ordered In0.5Ga0.25Al0.25Sb (Cm), +4.5% equibiaxial strain in (001), other strain components zero | DFT-LDA | E(ε) − E(0): 40.78 meV per atom | average of the two in-plane principal stresses (tension taken as positive): 4.279 GPa